Calculated properties

DFT-PBEsol predicts that a complex of a Sn substitutional and a N substitutional in alpha-germanium (at the measured lattice, charge -1, Cs symmetry, local vibrational mode: the highest of 2) (remark: the structure may be metastable in r2SCAN) has a harmonic frequency calculated in the 64-atom host supercell with one k-point of 607 cm^-1.